Simulation summary

Crystal & System & Method & Remark & Energy of the +1/0 transition level relative to the valence-band edge of GaAs [eV] \\
\hline
near-interface V_O plus H for Al$_2$O$_3$ on Ga-terminated GaAs(001) & 0.1 Å into the amorphous Al2O3 from interface 1, the upper cation-terminated (001) face of GaAs against Al2O3 & HSE & one site in one model; one charge is only metastable; this method missed its lab check & 1.54 \\